Simulation summary

Formula & Space group & Case & Theory & Remark & Result \\
\hline
monoclinic hafnium oxide & No. 14 & Ta$_\text{Hf}$–Mg$_\text{Hf}$ complex, charge 0, spin 1/2, about C1 symmetry, nucleus: O with 3 Hf at 2.03 to 2.15 Å, 2.81 Å from the atom with the most spin & HSE06 & this charge is never the stable one & principal ¹⁷O hyperfine value (smallest in size) 0.05 MHz; principal ¹⁷O hyperfine value (middle in size) -0.29 MHz; principal ¹⁷O hyperfine value (largest in size) -19.9 MHz; core-polarization part of the isotropic ¹⁷O hyperfine coupling 5.42 MHz \\
reaction Ni(tmeda)Cl* + Al(CH3)2Cl2* → Ni(tmeda)(CH3)Cl* + Al(CH3)Cl2* on Al-terminated Ni2Al3(10-11) & - & tmeda: tetramethylethylenediamine & RPBE//rev-vdW-DF2 & the barrier may be far too high, as the path may not begin at the reactant's lowest pose; further bonds break past the saddle & activation barrier from the separately adsorbed reactants 2.24 eV \\
Si$_2$Cl$_6$(ads) on C54-TiSi$_2$(111) (Si-term., 8.8 Cl/nm² preadsorbed) & - & 1.36 nm² cell & rev-vdW-DF2 & this method missed its lab check on clean surfaces; the surface itself rearranges; the layer rearranges into a lower form than its reference; the layer has a lower arrangement that the search missed; the search may have missed a lower arrangement of the layer; may include a further rebuilding of the surface & adsorption energy (negative if bound) -0.46 eV; change in adsorption energy from the clean surface (positive if weaker) 0.03 eV \\
ZrO2/SiO2 on Si(001) & - & Zr atom (bonded to 5 O at 1.98 to 2.20 Å; 8.6 Å from the defect's centre; 0.7 Å into the amorphous SiO2 from the SiO2/ZrO2 interface nearest the channel's upper face) at interstitial H (charge +1; 0.9 Å into the Si from the Si/SiO2 interface at the channel's upper face) in a stack & HSE06 & one small model of the interface & intrinsic-atomic-orbital (IAO) charge of Zr (ground state) 1.73 e \\